{"formula": "rutile GeO₂", "case": "substitutional Tc on the Ge site (TcGe), spin magnetic moments of 2 and 3 μB in charge states +1 and 0, respectively", "xc": "HSE06 + one-dimensional multiphonon theory", "remark": "depends on where the coupling is taken; such values missed their lab check badly, and real capture can be far faster", "direct multiphonon hole capture cross-section at 300 K, charge state 0 [cm²]": 3.2e-19, "direct multiphonon hole capture cross-section at 150 K, charge state 0 [cm²]": 4.1e-19, "direct multiphonon hole capture cross-section at 450 K, charge state 0 [cm²]": 3e-19, "hole capture coefficient C_p at 300 K by direct multiphonon capture, initial charge state 0 [cm³/s]": 3.3e-12, "thermal activation energy of σ_p near 300 K, hole capture by the defect in charge state 0 [eV]": -0.01}
{"formula": "wurtzite AlN", "sg": "P63mc", "case": "Be on Al's site, net spin 1 μB at charge 0 and 0 μB at charge -1", "xc": "HSE06 + one-dimensional multiphonon theory", "remark": "from an extrapolated curve; near or past the s-wave limit, so it only shows fast capture; such values missed their lab check badly, and real capture can be far faster", "direct multiphonon hole capture cross-section at 300 K, charge state -1 [cm²]": 2.4e-12, "direct multiphonon hole capture cross-section at 150 K, charge state -1 [cm²]": 5.1e-12, "direct multiphonon hole capture cross-section at 450 K, charge state -1 [cm²]": 1.5e-12, "hole capture coefficient C_p at 300 K by direct multiphonon capture, initial charge state -1 [cm³/s]": 2.3e-05, "thermal activation energy of σ_p near 300 K, hole capture by the defect in charge state -1 [eV]": -0.03}